Simulation summary

[r2SCAN] Cu₈Sb in No. 139, (100) face, 7.8 Å thick film: density of states within about 0.2 eV of the Fermi energy = 0.189 states/eV per atom
[HSE06] MoPd₂Au₂ in No. 164: density of states within about 0.2 eV of the Fermi energy = 0.627 states/eV per atom
[HSE06] Y₄Ru₃Ni in No. 139, (100) face, 7.1 Å thick film (remark: doubtful): density of states within about 0.2 eV of the Fermi energy = 0.731 states/eV per atom
[PBEsol] BaYPt₂P₂ in No. 164, (11-20) face, 8.2 Å thick film (remark: doubtful): density of states within about 0.2 eV of the Fermi energy = 0.695 states/eV per atom
[PBEsol+SOC] Mn₂Co₄Ga₂C in No. 139: density of states within about 0.2 eV of the Fermi energy = 0.580 states/eV per atom, largest atomic spin magnetic moment = 2.484 μ_B, largest orbital moment magnitude on any atom = 0.023 μ_B
[PBEsol] CaYAuSn in No. 216: density of states within about 0.2 eV of the Fermi energy = 0.411 states/eV per atom, average v_F = 4.803 10⁵ m/s
[PBEsol] Mg5La4Y in P4/mmm, (110) surface, 11.0 Å film (remark: doubtful): density of states within about 0.2 eV of the Fermi energy = 1.160 states/eV per atom
[r2SCAN] AuCu₅ in No. 189, (10-10) face, 11.7 Å thick film: density of states within about 0.2 eV of the Fermi energy = 0.271 states/eV per atom
[HSE12] Zn3In in Cmcm, (010) surface, 12.6 Å film: density of states within about 0.2 eV of the Fermi energy = 0.249 states/eV per atom
[SG4] Ti₄CuSi₄ in No. 12, (010) face, 5.4 Å thick film: density of states within about 0.2 eV of the Fermi energy = 1.054 states/eV per atom
[PBEsol] RhBi₄ in No. 125, (110) face, 13.3 Å thick film (remark: doubtful): density of states within about 0.2 eV of the Fermi energy = 0.479 states/eV per atom
[r2SCAN+rVV10] BaTiBi₃ in No. 194, (10-10) face, 19.5 Å thick film: density of states within about 0.2 eV of the Fermi energy = 0.549 states/eV per atom
[r2SCAN] W₂GeSi₃ in No. 11, (010) face, 9.1 Å thick film (remark: doubtful): density of states within about 0.2 eV of the Fermi energy = 0.484 states/eV per atom
[r2SCAN+rVV10] Co2PdNi3 in C2/m, (100) surface, 8.2 Å film: density of states within about 0.2 eV of the Fermi energy = 0.999 states/eV per atom, spin polarization around the Fermi energy = -68.00 %, largest atomic spin magnetic moment = 2.085 μ_B
[HSE06] PdAuIn₂ in No. 225: density of states within about 0.2 eV of the Fermi energy = 0.199 states/eV per atom, average v_F = 14.38 10⁵ m/s
[PBEsol] PdNi₂B in No. 63, (010) face, 8.3 Å thick film: density of states within about 0.2 eV of the Fermi energy = 0.708 states/eV per atom
[r2SCAN-L] PtNi3Si4 in P21/m, (010) surface, 8.5 Å film: density of states within about 0.2 eV of the Fermi energy = 0.331 states/eV per atom
[PBEsol] Ba₂GaSn₆ in No. 225, (110) face, 10.8 Å thick film: density of states within about 0.2 eV of the Fermi energy = 0.604 states/eV per atom
[HSE06] TaNb₉ in No. 123, (110) face, 9.2 Å thick film: density of states within about 0.2 eV of the Fermi energy = 1.036 states/eV per atom
[LDA (VWN)] Pt₅Au in No. 123: density of states within about 0.2 eV of the Fermi energy = 1.527 states/eV per atom
[PBEsol] LaRhAl₂, film, in (001) orientation,, thickness ≈ 11 Å, indices referred to the ordered cell: density of states within about 0.2 eV of the Fermi energy = 0.648 states/eV per atom
[r2SCAN] Mg₃Zr₄, film, in (101) orientation,, thickness ≈ 9 Å, indexed as {771} in the underlying cubic cell, Cd substituted for the outermost Mg: density of states within about 0.2 eV of the Fermi energy = 1.012 states/eV per atom
[PBEsol] YFeB in No. 129, (100) face, 7.0 Å thick film: density of states within about 0.2 eV of the Fermi energy = 0.944 states/eV per atom, spin polarization around the Fermi energy = -23.85 %, largest atomic spin magnetic moment = 0.457 μ_B
[r2SCAN] HfTi2O in Cmmm, (100) surface, 9.2 Å film: density of states within about 0.2 eV of the Fermi energy = 0.769 states/eV per atom